Calculated properties

| Compound | Symmetry | System | Functional | MLIP ordering energy (MLIP-relaxed cells, no DFT relaxation) [meV atom⁻¹] |
|---|---|---|---|---|
| Y₂Mg₃Ge₃O₁₂ | I4₁/acd | pair: Mg Y | a learned potential, in random cells that it relaxed and DFT didn't | 69 |
| NaLaZr2O6 | Pmc21 | pair: La Na | a learned potential, in random cells that it relaxed and DFT didn't | 24 |
| LuNi3Rh3As4 | P-6m2 | pair: Ni Rh | a learned potential, in random cells that it relaxed and DFT didn't | 23 |